First-principles data

Crystal  Space group  Case  Theory  Remark  Result
CoAgAl2  P4/mmm  -  PET-OMat-S (machine-learned potential)  without LO-TO splitting  top optical phonon 351 cm⁻¹
Al1 H4 Rb1  I4̄m2  -  PET-OMAD-S (machine-learned potential)  -  energy of formation -0.15 eV per atom
Bi2 Ca1 Pb1  P4/mmm  uniaxial strain ε = -0.5% along [100]  DFT (PBEsol)  -  density of states within about 0.2 eV of the Fermi level 0.599 states/eV per atom; mean Fermi velocity 6.806 10⁵ m/s; energy relative to the unstrained cell 0.033 meV/atom; uniaxial stress, positive in tension -0.062 GPa
Al3PAs2  P3m1  +0.5% biaxial strain in the (0001) plane  GFN1-xTB (tight binding)  -  energy relative to the unstrained cell 0.473 meV/atom; mean in-plane stress, positive in tension 0.688 GPa
Mo4 Si10 V1  I4/mmm  uniaxial strain ε = +1.6% along [001]  SCAN  -  density of states within about 0.4 eV of the Fermi level 0.185 states/eV per atom; energy relative to the unstrained cell 4.761 meV/atom; uniaxial stress, positive in tension 6.873 GPa
wolframite NiWO₄  -  under uniaxial strain of +1.5% in the [001] direction, other dimensions fixed  PBEsol+U  -  net moment 0.33 μB per atom
ordered Ta₀.₂₅Nb₀.₇₅Sb  Pmm2  -  DFT (PBEsol)  -  energy of formation -0.16 eV per atom
Ca2H2ClBr  P4mm  -  PBE+D3(BJ)  -  shear modulus (Hill average) 24.51 GPa; Young's modulus (Hill average) 60.26 GPa; elastic constant C11 94.90 GPa; elastic constant C12 21.75 GPa; elastic constant C13 28.66 GPa
InGaAlAs3  P3m1  -  PET-MAD-S 1.6+D3(BJ) (machine-learned potential)  -  volume 24.3 Å³ per atom
Ag1 Ni1  P4/mmm  -  EAM (force field)  -  lowest optical phonon at the zone centre (negative if imaginary) 148.1 cm⁻¹
Nb2 P3 Ta1  Fdd2  -  DFT (PBEsol)  -  volume 15.5 Å³ per atom
Sc2Al3BN6  Cm  -  DFT (PBEsol)  -  mean electron mass 1.27 electron masses
ordered Hf₀.₇₅Ti₀.₂₅O₂  I4̄2m  -  DFT (PBE)  -  lattice constant a 5.034 Å; lattice constant c 10.47 Å; density 8.907 g/cm³; mean distance to the nearest neighbour 1.981 Å
O1 Ta6  C2/m  -2% (001) biaxial strain  DFT (PBEsol)  -  density of states within about 0.2 eV of the Fermi level 0.526 states/eV per atom; energy relative to the unstrained cell 14.50 meV/atom; mean in-plane stress, positive in tension -7.268 GPa
As2 Mg4 Se1  P6̄m2  -  rVV10  -  calculated smallest direct gap 0.567 eV
Mo1 Ru2 Ti1  P4/mmm  -  AM05  -  lowest optical phonon at the zone centre (negative if imaginary) 134.7 cm⁻¹